r2SCAN+D3(BJ)-ATM run on PoTe3Cl4 in No. 8 finished: energy of mixing from PoCl and TeCl in the C2/m structure = -1.876 meV/atom